Calculated properties

Formula & Space group & Case & Method & Remark & Result \\
\hline
Al7BN8 & Cm & H on N's site, an ordered alloy, on the 2a site with 1 B + 3 Al neighbours at a mean 1.83 Å & DD-RSH-CAM & a charge may not be stable; the carriers may be the host's own & emission width at 300 K (hole capture at charge -1) 0.64 eV \\
3C-SiC & F-43m & Fe on Si's site & HSE06 hybrid DFT & this method missed its lab check on levels & emission width at 300 K (electron capture at charge 0) 0.38 eV \\
2H-WSe2 & P63/mmc & Sn on Se's site & HSE06 hybrid DFT & - & emission width at 300 K (electron capture at charge 0) 0.20 eV \\
ferroelectric orthorhombic ZrO2 & - & Zr-site Ti & DD-RSH-CAM & this method missed its lab check on levels & emission width at 300 K (hole capture at charge -1) 0.75 eV \\
diamond (C) & - & Mg substitutional & HSE06 hybrid DFT & - & emission width at 300 K (hole capture at charge -2) 0.29 eV \\
β-Si3N4 & - & Si-site Ta & HSE06 hybrid DFT & this method missed its lab check on levels & emission width at 300 K (hole capture at charge 0) 0.66 eV \\
2H-MoS2 & P63/mmc & Pd on Mo's site & DD-RSH-CAM & a less sure level; a lower state may be missing & emission width at 300 K (electron capture at charge 0) 0.21 eV \\
tetragonal PbTiO3 & P4mm & Bi on Pb's site & DD-RSH-CAM & this method missed its lab check on levels & emission width at 300 K (hole capture at charge 0) 0.72 eV \\
α-As2Se3 & - & Se-site Cl, 4e Wyckoff site, 2 As neighbours, mean distance 2.41 Å & HSE06 hybrid DFT & this method missed its lab check on levels & emission width at 300 K (hole capture at charge 0) 0.39 eV \\
rhombohedral GaInZnO4 & R3m & In-site Sr & DD-RSH-CAM & a lower state may be missing; this method missed its lab check on levels & emission width at 300 K (electron capture at charge 0) 0.65 eV \\
orthorhombic ZrHfO4 & Cmmm & Hf-site W & DD-RSH-CAM & - & emission width at 300 K (hole capture at charge +1) 0.79 eV \\
InAl7N8 & Cm & Co on Al's site, an ordered alloy, on the 4b site with 4 N neighbours at a mean 1.89 Å & DD-RSH-CAM & this method missed its lab check on levels & emission width at 300 K (electron capture at charge 0) 0.62 eV \\
orthorhombic Si2ON2 & Cmc21 & N-site C & DD-RSH-CAM & this method missed its lab check on levels & emission width at 300 K (electron capture at charge 0) 0.81 eV \\
yttrium aluminum garnet (Al5Y3O12) & - & interstitial Mo & DD-RSH-CAM & a lower state may be missing; this method missed its lab check on levels & emission width at 300 K (electron capture at charge +4) 0.86 eV \\